Within HSE06, the (20-1) facet of Sn2Te5 in C2/m (outermost layer Te, subsurface Te and Sn, from the bulk band edges) is found to have an electron affinity of 4.38 eV. Within r²SCAN, the (101) facet of scheelite-type potassium perrhenate (outermost layer K, subsurface O, from the bulk band edges) is found to have an electron affinity of 2.38 eV. The (001) facet of InPS4 in I-4 (outermost layer a half-occupied layer of In, subsurface 2 S, from the bulk band edges) was studied in HSE06, where its electron affinity equals 3.79 eV. Within HSE06, the (100) facet of Ba2Pt3O8 in C2/m (outermost layer Ba, subsurface 3 O, from the bulk band edges) (remark: The ionisation energy lies outside the usual range, so it may be wrong) is found to have an electron affinity of 0.07 eV. Within HSE06, the (210) facet of Sb3O4Cl in P2/c (outermost layer SbOCl, subsurface Sb, from the bulk band edges) is found to have an electron affinity of 2.77 eV. The (01-1) facet of AgAuF5 in P-1 (outermost layer F, subsurface F and AgAuF, from the bulk band edges) was studied in HSE06, where its electron affinity equals 6.76 eV. Within r2SCAN+rVV10, the (10-14) facet of ordered Mg0.5Hg0.5Se in R3m (outermost layer a half-occupied layer of MgHg, subsurface Se, from the bulk band edges) is found to have an electron affinity of 5.54 eV. Within HSE06, the (100) surface of SrZnSbF in P4/nmm (ending in SrZnSbF over SrZnSbF, from the bulk band edges) is found to have an electron affinity of 2.99 eV. The (010) surface of CaLaCrWO6 in Pc (ending in 2 O over Ca, from the bulk band edges) was studied in HSE06, where its electron affinity equals 2.65 eV. The (110) facet of rock salt cesium fluoride (outermost layer CsF, subsurface CsF, from the bulk band edges) was studied in HSE06, where its electron affinity equals -0.47 eV. The (10-1) facet of yttrium metaphosphate in P2_1/m (outermost layer 2 O, subsurface 2 O, from the bulk band edges) was studied in HSE06, where its electron affinity equals 1.84 eV. The (010) surface of Ba2ZnSb2 in Ibam (ending in Ba over Sb, from the bulk band edges) was studied in r2SCAN+rVV10, where its electron affinity equals 2.47 eV. Within HSE06, the (20-1) facet of ordered SnTe0.5Se1.5 in Pm (outermost layer Se, subsurface Sn and Se, from the bulk band edges) is found to have an electron affinity of 5.49 eV. Within HSE06, the (010) facet of C8H12Li2N2O13 in P2_1/m (outermost layer 2 H, subsurface C2HO2, from the bulk band edges) is found to have an electron affinity of 5.22 eV. Within HSE06, the (10-1) facet of double perovskite Sr2HoRuO6 (outermost layer O, subsurface O and O, from the bulk band edges) (remark: 4f levels left out) is found to have an electron affinity of 4.01 eV. The (100) surface of Sn2OF5 in C2/m (ending in F over F and F, from the bulk band edges) was studied in r²SCAN, where its electron affinity equals 6.00 eV. Within r2SCAN+rVV10, the (101) facet of Bi2In4S9 in P2_1/m (outermost layer Bi, subsurface S, from the bulk band edges) is found to have an electron affinity of 3.38 eV. The (101) facet of Bi2Cu2O2TeSe in P4mm (outermost layer Se, subsurface Cu, from the bulk band edges) was studied in r²SCAN, where its electron affinity equals 4.64 eV. Within HSE06, the (001) facet of BaSbSe2F in P-1 (outermost layer Se, subsurface Sb2Se, from the bulk band edges) is found to have an electron affinity of 4.10 eV. The (0001) facet of strontium arsenate in R-3m (outermost layer Sr, subsurface 3 O, from the bulk band edges) was studied in HSE06, where its electron affinity equals -0.44 eV. The (11-20) facet of Ba3GdInS6 in R-3c (outermost layer 2 Ba, subsurface 2 S, from the bulk band edges) was studied in HSE06, where its electron affinity equals 1.22 eV. The (20-1) facet of Cu2CdGeTeSe3 in Cm (outermost layer Te, subsurface 2 Cu, from the bulk band edges) was studied in HSE06, where its electron affinity equals 5.04 eV. Within HSE06, the (001) surface of La2MoN4 in P21/c (ending in LaN over N, from the bulk band edges) is found to have an electron affinity of 1.13 eV. Within r²SCAN, the (01-12) surface of MgSn(BO3)2 in R-3 (ending in half a plane of B2O2 over 2 O, from the bulk band edges) is found to have an electron affinity of 3.92 eV.